Simulation summary

An aluminum-on-silicon substitution (Al_Si) in α-quartz silicon(IV) oxide (charge 0, spin 1/2, about C1 symmetry, nucleus: O with 2 Si at 1.60 to 1.62 Å, 2.57 Å from the atom with the most spin) was studied in DD-PBE0 on HSE06 geometries (remark: HSE06, which gave the structure, may spread the hole too far), where its ¹⁷O Fermi contact term equals -4.27 MHz, its axial component of the ¹⁷O hyperfine tensor, (A∥ − A_iso)/2 equals -10.7 MHz, its oxygen-17 quadrupole coupling constant (QCC) equals -5.41 MHz and its Voronoi spin population of the atom equals 0.054 electrons. Within HSE06, a molybdenum-on-hafnium substitution (Mo_Hf) in m-hafnium(IV) oxide (charge -2, spin 1, about C1 symmetry, nucleus: O with 3 Hf at 2.08 to 2.23 Å and 1 Mo at 2.29 Å, 2.29 Å from the atom with the most spin) (remark: this charge is never the stable one) is found to have a ¹⁷O Fermi contact term of -5.54 MHz, an axial component of the ¹⁷O hyperfine tensor, (A∥ − A_iso)/2 of -2.13 MHz, an oxygen-17 quadrupole coupling constant (QCC) of -1.47 MHz, an asymmetry parameter of the electric-field-gradient (EFG) tensor of 0.70, a Voronoi spin population of the atom of 0.023 electrons and a spin-up minus spin-down s occupation in the atom's PAW sphere of 0.001 electrons. Within HSE06, a pair made of a carbon-on-aluminum substitution and a hydrogen interstitial (C_Al–Hᵢ) in corundum (aluminum(III) oxide) (charge +1, spin 1/2, about C1 symmetry, nucleus: O with 1 C at 1.38 Å and 3 Al at 1.97 to 2.17 Å, 1.38 Å from the atom with the most spin) (remark: this charge is never the stable one) is found to have a ¹⁷O Fermi contact term of -15.4 MHz, an axial component of the ¹⁷O hyperfine tensor, (A∥ − A_iso)/2 of -14.4 MHz, an oxygen-17 quadrupole coupling constant (QCC) of -9.06 MHz, an asymmetry parameter of the electric-field-gradient (EFG) tensor of 0.21, a Voronoi spin population of the atom of 0.071 electrons and a spin-up minus spin-down s occupation in the atom's PAW sphere of 0.002 electrons. A pair made of antisite zinc on the gallium sublattice and a hydrogen interstitial (Zn_Ga–Hᵢ) in InGaZnO₄ (indium gallium zinc oxide) (space group #10) (Ga and Zn ordered in rows, charge +1, spin 1/2, about C1 symmetry, nucleus: O with 1 Zn at 1.97 Å and 3 In at 2.17 to 2.19 Å, 2.88 Å from the atom with the most spin) was studied in HSE06, where its ¹⁷O Fermi contact term equals -5.32 MHz, its axial component of the ¹⁷O hyperfine tensor, (A∥ − A_iso)/2 equals -8.90 MHz, its oxygen-17 quadrupole coupling constant (QCC) equals -0.78 MHz, its asymmetry parameter of the electric-field-gradient (EFG) tensor equals 0.41, its Voronoi spin population of the atom equals 0.049 electrons and its spin-up minus spin-down s occupation in the atom's PAW sphere equals 0.001 electrons.